Calculated properties

When a 2D sheet of monoclinic HfS$_4$Zr in #10 (2 monolayers) is calculated with HSE06, the electron affinity is 5.08 eV.
When monoclinic Al$_5$InP$_6$(010) in #8 (film 17.6 angstroms in thickness) is calculated with r2SCAN, the electron affinity is 4.46 eV.